DFT results

Hg3AsSe4Cl in P6_3mc, no. 186 by r2SCAN+rVV10 => volume 26.7 Å3/atom